C$_8$H$_6$O$_4$S$_2$ in P$\bar{1}$, No. 2 by r2SCAN+D4 -> cell volume per atom 10.7 Å³/atom
MnAuCl$_5$ in I4, No. 79 by r2SCAN+U -> magnetic moment 0.00 Bohr magnetons per atom
MgZnBe2Se4 in I-4 by DD-r2SCANH with spin-orbit coupling -> computed bandgap 4.06 eV
K$_2$Te$_3$ in Imma, No. 74 by r2SCAN+rVV10 -> formation enthalpy -0.77 eV atom⁻¹
ZnBe2Te3 in Imm2 by r2SCAN+rVV10 -> shear modulus μ 36 GPa, Young's modulus (Y) 89 GPa
Cs2LiNbS4 in Fddd by DFT-PBE -> computed minimum direct band gap 2.42 eV
Ra$_2$SiS$_4$ in Pnma, No. 62 by r2SCANh -> formation enthalpy -1.86 eV atom⁻¹
ZnCrF6 in R-3 by r2SCAN+U -> magnetic moment 0.25 Bohr magnetons per atom
Cs$_3$TiS$_4$ in Pmm2, No. 25 by r2SCAN+rVV10 -> ρ 3.62 g/cm^3, energy relative to competing phases 27 meV/atom, cohesive energy 3.96 eV atom⁻¹
FePt$_2$Cu in I4/mmm, No. 139 by DFT (r2SCAN) -> ρ 15.45 g/cm^3, cohesive energy 5.31 eV atom⁻¹, total DOS at the Fermi energy 0.401 per eV per atom; vs measured: FePt2Cu (tulameenite, P4/mmm): density = 14.9 g/cm³
LiScS$_2$ in P2/m, No. 10 by DFT (r2SCAN) -> magnetic moment 0.00 Bohr magnetons per atom
Rb2NaIrBr6 in P-3m1 by hybrid DFT (HSE06) -> computed bandgap 3.13 eV
LiMn2Ge in F-43m by DFT (r2SCAN) -> cell volume per atom 13.6 Å³/atom
RbMn$_2$Zn$_2$As$_3$ in P$\bar{4}$m2, No. 115 by r2SCAN+rVV10 -> maximum magnetic moment on an individual atom 3.98 μB, net magnetization 0.00 T, energy change from FM to the most stable non-FM ordering -242 meV per magnetic atom
Cs3Au2Cl in Cmcm by r2SCAN+rVV10 -> magnetic moment 0.00 Bohr magnetons per atom
NiCoV$_2$O$_6$ in P1, No. 1 by r2SCAN+rVV10 -> formation enthalpy -2.10 eV atom⁻¹